Calculated properties

magnesium zinc selenide MgZnSe$_2$ in Cm, No. 8, +0.8% biaxial strain in the (100) plane by DFT (PBEsol) → mean atomic volume 24 Å³ per atom